DFT results

With MACE-MPA-0 (machine-learned potential), we obtain for Zr2V3Mo2 (space group R-3m) (remark: doubtful: it relaxed to a cell whose proportions differ from the given one's by over 8%) an energy of formation of 0.10 eV per atom. With optB88-vdW, we obtain for SiCl3 (space group R-3) ((0001) in-plane biaxial strain of -2.4%, no out-of-plane cell relaxation) a hole mass (harmonic mean over directions) of 2.027 m_e, an energy relative to the unstrained cell of 4.265 meV/atom and a mean in-plane stress, positive in tension of -1.148 GPa. With HSE06, we obtain for Ag5Pd4 (space group Immm) (-3% (100) biaxial strain) a calculated band gap of 0.00 eV. Calculations on Ni4Co3 (space group I4/mmm) (at a pressure of 2 GPa) with r2SCAN yield a calculated band gap of 0.00 eV.